Simulation summary

With HSE12, we obtain for the point defect Al_Zn (site 2 of 3) in Ba2 In3 Sn1 Zn4 (space group No. 115) (1 in 16) a D(E) averaged from about 0.4 eV below to about 0.4 eV above EF of 0.319 states/eV per atom.
Calculations on S substituting for Te (next to 1 Ge and 2 Sb) in a sheet of GeSbTe3 (8.33% S) with hybrid DFT (HSE06) yield a D(E) averaged from about 0.4 eV below to about 0.4 eV above EF of 0.415 states/eV per atom.